Within r²SCAN, La2PdPt3Sn2 in P3m1 is found to have an energy of formation of -0.98 eV per atom.
Within r²SCAN, tetragonal YFe4Al8 in I4/mmm is found to have an energy of formation of -0.38 eV per atom.
Within r²SCAN, tetragonal Ca2YMgO in P4/mmm is found to have an energy of formation of -1.24 eV per atom.
Within r²SCAN, orthorhombic Ca6Cu2Al in Immm is found to have an energy of formation of -0.09 eV per atom.